Calculated properties

According to PET-OMAD-S (machine-learned potential), Cd$_{3}$SeTe$_{2}$ (C2, no. 5) has a volume of 29 Å³/atom. At the PBEsol level, GeSi11 (P3m1) shows a transverse speed of sound in a polycrystal of 4.829 km/s and an elastic Debye temperature of 584.2 K.